DFT results

Hf2ZrTiS8 [P-42m], at 5 GPa by mBJ (remark: doubtful) => average electron effective mass 0.89 mₑ
InAl3P2As2 [Pm], +0.8% biaxial strain in the (001) plane by GGA-PBE (remark: doubtful) => average electron effective mass 0.34 mₑ